[rev-vdW-DF2] Ni(111) slab with adsorbed atomic Zn: shortest bond from adsorbate Zn to surface Ni = 2.41 Å
[GGA-PBEsol] cubic Cu [Fm-3m], single B-step kink (close-packed step, triangular microfacet) on (111), unreconstructed, from the vicinal (9 11 5) surface with kinks 6.3 Å apart and terraces 7.3 Å wide, mean over the Cu atoms with 11 neighbours within 3.03 Å: outward displacement from the bulk site (normal to the vicinal surface) = 0.04 Å, mean change in its bond lengths from the bulk = -0.2 %, centre of its occupied d states (relative to the Fermi level) = -2.81 eV
[transition-state theory on optB88-vdW//r2SCAN+rVV10] amorphous SiO2 with 4.1 OH per nm², reaction OH* + ethanedithiol → C2H5S2* + H2O (ethanedithiol = 1,2-ethanedithiol), 1.45 nm² cell, gas at 10 Pa (remark: r2SCAN+rVV10 missed its lab check on sticking probabilities; one patch of a glass that a learned potential made; the slab has a lower form): log10 of the net rate per site in s⁻¹, ignoring competing reactions (150 °C) = -10.7, log10 of the net rate per site in s⁻¹, ignoring competing reactions (250 °C) = -8.9, log10 of the net rate per site in s⁻¹, ignoring competing reactions (350 °C) = -7.8, log10 of the net rate per site in s⁻¹, ignoring competing reactions (450 °C) = -7.0
[rev-vdW-DF2 on r2SCAN+rVV10 geometries] porous carbon-doped oxide (SiCOH) with a methyl-to-silicon ratio of 2:3 (Si27C18O45H54 supercell), reaction Si-O + NH3 → Si-NH2 + H-O of one molecule with one Si-O bond, at one 1.63 Å bond picked for a low product, with the attacked Si bonded to 3 O and 1 C, and the leaving O to 2 Si at an angle of 138° to the bond (remark: the same calculation in r2SCAN+rVV10 missed its lab check on reaction energies; the glass is a bond-switching model): reaction energy (from the free gas and the empty glass, negative if favourable) = 0.13 eV
[binary-encounter-Bethe (BEB) theory on Hartree-Fock orbitals with an ωB97M-V threshold] gaseous GeMe(NH2)3, name: triamino(methyl)germane (remark: not checked against measurements): total electron-impact ionization cross section at 10 eV = 0.122 Å², total electron-impact ionization cross section at 12 eV = 0.582 Å², total electron-impact ionization cross section at 15 eV = 1.81 Å², total electron-impact ionization cross section at 20 eV = 4.68 Å², total electron-impact ionization cross section at 30 eV = 9.04 Å², total electron-impact ionization cross section at 50 eV = 12.8 Å²
[a mean-field microkinetic model on RPBE//rev-vdW-DF2 (worse than guessing on published processes)] Ru-on-Ru(0001) thermal ALD (precursor: Ru(ethylbenzene)(1,3-butadiene), reactant: N2O), doses: 10 Pa for 2 s then 100 Pa for 10 s, with 5 s purges, PhEt: ethylbenzene (remark: this model missed its lab check; the precursor already loosens a ligand as it lands; the model has no sink for the precursor's carbon, so any that stays limits growth; no growth of Ru, with solid C favoured; that may be false, as this functional puts deposition too far uphill): net Ru growth per cycle (100 °C) = 0.00 atoms/nm²
[B2GP-PLYP-D3(BJ)//ωB97X-D3(BJ)] gaseous Ru(CO)4(NMe3), name: tetracarbonyl(trimethylamine)ruthenium (remark: not checked against measurements): vertical ionization energy = 7.88 eV, adiabatic ionization energy = 6.95 eV, adiabatic electron affinity (the anion is in loosely held pieces) = 1.01 eV, anion vertical detachment energy (the anion is in loosely held pieces) = 2.63 eV
[optB88-vdW on rev-vdW-DF2 geometries] bare Co(0001), ordered monolayer of the phosphonic acid C8H19O3P (R-PO(OH)2 → RPO3* + H2, R = octyl), 4.76 molecules per nm², 1 per cell (remark: not checked against measurements; noisy by about 0.05 eV): work function of the uncoated surface = 5.24 eV
[r2SCAN+rVV10//rev-vdW-DF2] surface reaction BHF_ads → BF_ads + H_ads on single-crystal Mo(111) (remark: not checked against measurements): reaction energy (each species adsorbed separately) = -0.17 eV
[r²SCAN] amorphous InGaZnO_x (In/Ga/Zn molar ratio 1/1/2), O atom (bonded to 1 In, 1 Ga and 1 Zn; 2.93 Å from the defect) at interstitial H (charge -1; as H on metal; nearest metals Zn at 1.8 Å, In at 1.9 Å, Zn at 2.9 Å, Ga at 3.0 Å and Zn at 3.2 Å) (remark: such values missed their lab check; a learned potential made the glass; usually not the lowest form at this charge): quadrupole coupling C_Q of ¹⁷O = 5.20 MHz, field-gradient asymmetry η = 0.29
[LAK + Boltzmann transport with a constant mean free path] hexagonal InRhLa [P-62m], r2SCAN structure (remark: not checked against measurements): transverse orbital magnetoresistance Δρ/ρ (averaged over three axes, with field times mean free path at 100 T nm) = 3.1 %, transverse orbital magnetoresistance Δρ/ρ (averaged over three axes, with field times mean free path at 1000 T nm) = 67 %, longitudinal orbital magnetoresistance Δρ/ρ (averaged over three axes, with field times mean free path at 100 T nm) = 1.8 %, longitudinal orbital magnetoresistance Δρ/ρ (averaged over three axes, with field times mean free path at 1000 T nm) = 31 %
[r2SCAN-D4//ωB97X-D3(BJ)] gas-phase dissociative electron attachment e⁻ + GaMe3(OH2) → GaMe2(OH2) + CH3⁻ (remark: not checked against measurements): thermochemical threshold energy at 0 K = 3.19 eV